Within PBEsol, a beta-Ga2O3(100) slab (slab thickness = 11.9 Å) is found to have an ionization energy of 7.07 eV.
Within PBE, N substituting for O (next to 3 Mg and 1 Zn) in MgZnO2 (P3m1) (1 in 16) is found to have a net spin moment of the cell of 1 μB.
Within HSE06@PBE, a B4 MgSe(11-20) slab (slab thickness = 8.4 Å) is found to have a calculated band gap of 3.79 eV. When bulk MgSe (zincblende, F-43m) is measured, the band gap is 4.0 eV.
Within PBEsol, a ZnNaSb(100) slab (P4/nmm, #129) (slab thickness = 11.0 Å) is found to have a surface energy of 0.43 J/m².
Within r2SCAN, a sheet of beta-GaSe (1-layer-thick film) (remark: doubtful: it includes the strain energy of another functional's geometry) is found to have a formation energy of -0.69 eV per atom.
Within PBEsol, β-Si3N4 is found to have a lattice constant a of 7.625 Å and a lattice constant c of 2.911 Å. Experiment gives it a = 7.608, c = 2.91 Å (β).
Nb substituting for Mo (next to 3 S and 3 Se) in Mo2SSe3 (P-3m1) (1 in 12) was studied in PBE (remark: doubtful), where its net spin moment of the cell equals 0.000 μB and its largest spin moment on one atom equals 0.000 μB.
Within SevenNet-0 (machine-learned potential), InGa3P2Sb2 (Cm) is found to have a shear modulus (Hill average) of 18.39 GPa, a Young's modulus (Hill average) of 48.97 GPa, a highest zone-centre vibration of the computed cell of 322.8 cm⁻¹, a Poisson's ratio (Hill average) of 0.331, a Vickers hardness (empirical estimate) of 2.777 GPa and a longitudinal speed of sound in a polycrystal of 3.838 km/s.
Within SCAN, the (0001) surface of SiSn (P-6m2) (7.0 Å film, hydrogen-capped) is found to have a calculated smallest direct gap of 0.714 eV.
Within r2SCAN, a neutral C monovacancy (site 3 of 3) in Ta4ZrC5 (R-3m, #166) (cell size N_atoms = 40) is found to have a mean outward shift of the defect site's first shell of neighbours of 0.042 Å and a largest shift of a host atom of 0.044 Å.
A C-on-N substitution (next to 3 Si) in Ge3Si3N8 (P-6, #174) (6.25% C substitution) was studied in PBE, where its net spin moment of the cell equals 1 μB and its largest spin moment on one atom equals 0.384 μB.
a GeTiO4(100) slab (Cmmm, #65) (slab thickness = 9.7 Å) was studied in PET-OMAD-S (machine-learned potential), where its surface energy equals 0.76 J/m².
In2Ga4As5Sb (P3m1) was studied in LDA, where its calculated gap between filled and empty levels equals 0.000 eV.
a CoNaF4(010) slab (Cmmm, #65) (slab thickness = 3.6 Å) was studied in PBEsol, where its surface energy equals 0.19 J/m².
A neutral Sc vacancy (site 3 of 3) in YSc3InN5 (Imm2) (30-atom cell) was studied in PBEsol, where its calculated widest gap near the Fermi level equals 1.253 eV and its calculated gap between filled and empty levels equals 0.000 eV.
Within PBEsol, a neutral Ca monovacancy in CaLiN (Pnma, #62) (cell size N_atoms = 24) is found to have a net spin moment of the cell of 2 μB and a largest spin moment on one atom of 0.353 μB.
Within r2SCAN, a C3Si(11-20) slab (R3m, #160) (slab thickness = 8.5 Å) is found to have an electron affinity of 4.97 eV.
Within PBE, an AuO2(001) slab (I4_1/amd, #141) (slab thickness = 7.1 Å) is found to have a density of states within about 0.2 eV of the Fermi level of 1.134 states/eV per atom.
a NbTaO5(010) slab (P2_1/m, #11) (slab thickness = 9.6 Å) was studied in PBEsol, where its mean distance to the nearest neighbour equals 1.878 Å, its distance between the film's outermost nuclei equals 8.586 Å and its shortest distance between two atoms equals 1.782 Å.
A sheet of AlBr3 (C2/m, #12) (2-layer slab) was studied in PBE+D4, where its electron affinity equals 3.14 eV.
Within PBE+D3(BJ), a sheet of SnSSe (Cm, #8) (2-layer slab) is found to have a cleavage energy of 0.35 J/m².
Within r2SCAN, a ZrGeSi(110) slab (F222, #22) (slab thickness = 8.9 Å) (remark: doubtful: it includes the strain energy of another functional's geometry) is found to have a surface energy of 1.91 J/m².
The (101) surface of θ-Al2Cu (I4/mcm) (11.3 Å film) was studied in LDA, where its calculated band gap equals 0.00 eV. In experiments on bulk Al2Cu (Al2Cu type, I4/mcm), the band gap is 0 eV (a metal, no gap).
A neutral Mg monovacancy in Ga3Mg (P6_3/mmc, #194) (24-atom cell, Mg-rich growth conditions) was studied in r2SCAN (remark: doubtful), where its formation energy equals 0.24 eV.
A Hf-on-Y substitution in Ga4YLi (P-6m2, #187) (25% Hf substitution) was studied in rSCAN (remark: doubtful), where its density of states within about 0.4 eV of the Fermi level equals 0.210 states/eV per atom.
Within PET-OMAD-S+D3(BJ) (machine-learned potential), a sheet of Sn5S3Se7 (Cm, #8) (2-layer slab) is found to have a cleavage energy of 0.59 J/m².
Within PET-OMat-S+D3(BJ) (machine-learned potential), a sheet of CdI2-type HfSe2 (1-layer-thick film) is found to have a formation energy of -1.24 eV per atom.
Within PBE+D3(BJ), Hg substituting for Al in Al2SbAs (P-4m2) (25% Hg) is found to have a calculated gap between filled and empty levels of 0.000 eV.
ilmenite-type ZnGeO3 was studied in PBEsol, where its formation energy equals -1.65 eV per atom.
Within PBEsol, TiNiSi (F-43m) is found to have a bulk modulus of 171 GPa.
Within PBE, a (001) film of GaCo2As (approximately 9 Å thick, indexed in the ordered unit cell, with Fe on the outermost Co sites) is found to have a magnetic moment of 0.35 μB per atom.
W substituting for Hf (site 3 of 3) in Hf5ZrN6 (P-6m2) (20% W) was studied in PBE, where its density of states within about 0.4 eV of the Fermi level equals 0.348 states/eV per atom.